PBEsol run on AgAu (P3̄m1), neutral vacant Au site (Va(Au)), 36-atom cell, Au-rich finished: E_form = 0.7 eV
PBEsol+DMFT run on AsFe₃P₂Ti₃ (P6̄2m) finished: largest persistent d-electron local moment in the paramagnet = 0.395 μB, largest instantaneous d-electron local moment = 1.748 μB, quasiparticle mass enhancement factor m*/mb = 1.419